DFT results

1. Ge₂ON₂(110)/Ca₃Ti₂O₇(110) heterojunction: r2SCAN+rVV10 with HSE06 band edges valence band lineup (Ge₂ON₂ measured from Ca₃Ti₂O₇) -0.0273 eV, conduction band lineup (Ge₂ON₂ measured from Ca₃Ti₂O₇) 0.399 eV
2. I4/mmm Ca4P2O(101) on R-3m Bi2Te3(0001): r2SCAN+rVV10 ideal work of separation (W_sep) 0.610 J m-2, shortest interfacial contact distance 3.17 Å, interfacial dipole -1.53 eV
3. Nb₃Ge(110)/Bi₁₂SiO₂₀(110) Schottky contact: r2SCAN+rVV10 with HSE06 band edges (remark: this method failed a lab check: a barrier's change between two metals on one substrate) barrier height Φ_Bn 1.33 eV, barrier height Φ_Bp 2.04 eV
4. ZrSeS/WSSe heterobilayer: r2SCAN+rVV10 with HSE06 band edges (remark: this method failed a lab check: barrier for holes) valence band lineup (WSSe measured from ZrSeS) 0.988 eV
5. Tm₆Fe₂Al in Immm: DFT-r2SCAN mean atomic volume 23.9 A^3/atom
6. Mg2AsN3 in Cmc21: an optimally tuned hybrid (PBE-based) tuned short-range Hartree–Fock exchange fraction 26.1 %, spread of the Wannier function used for tuning 1.44 Å²
7. Ti₆O(0001) on CsS(010): r2SCAN+rVV10 (remark: this method failed a lab check: work of separation) ideal work of separation (W_sep) 1.44 J m-2
8. monolayer MoSSe (S side down) on Mg(10-10): r2SCAN+rVV10 with HSE06 band edges (remark: this method failed a lab check: a barrier's change between two contacts, against spectra) barrier height Φ_Bn 0.277 eV, barrier height Φ_Bp 1.67 eV